Computed values

Formula; Space group; Case; Theory; Remark; Total spin magnetic moment of the cell [μ_B]; Highest spin magnetic moment among all atomic sites [μ_B]
SSeW; -; arsenic-on-selenium substitution (As(Se)) in a sheet, 14.3% As; DFT-PBE; doubtful; 0.333; 0.048
Cs2AgInCl6 double perovskite; Fm-3m; Se substituting for Cl, 8.33% Se; DFT-PBE; -; 1; 0.331